{"compound": "Hf5PdSn3", "space_group": "P63/mcm", "method": "r2SCAN", "mean Hf Bader volume [Å³]": 16.5, "mean Pd Bader volume [Å³]": 21.2, "mean Sn Bader volume [Å³]": 27.8}
{"compound": "La3CuAg3", "space_group": "Imm2", "method": "r2SCAN", "DOS(E_F) [per eV per atom]": 0.76}
{"compound": "GePd6Sb2", "space_group": "P-62m", "method": "r2SCAN", "ΔE_f [eV atom⁻¹]": -0.46}
{"compound": "Au3Zn7", "space_group": "C2/m", "method": "r2SCAN", "mean Au Bader volume [Å³]": 20.6, "mean Zn Bader volume [Å³]": 12.6}